| formula | symmetry | system | method | zero phonon line (electron capture at charge +1) [eV] | relaxation energy (electron capture at charge +1) [eV] | mean phonon energy (electron capture at charge +1) [meV] | classical barrier to nonradiative capture (electron capture at charge +1) [eV] | emission peak if radiative (electron capture at charge +1) [eV] | emission width at 300 K (electron capture at charge +1) [eV] |
|---|---|---|---|---|---|---|---|---|---|
| monoclinic AgInS$_{2}$O$_{8}$ | C2/m | carbon substituting for oxygen, lattice site 4i, frac. coords [0.25, 0, 0.44] | r2SCAN with HSE06 band edges | 2.79 | 1.13 | 86 | 0.61 | 1.66 | 0.76 |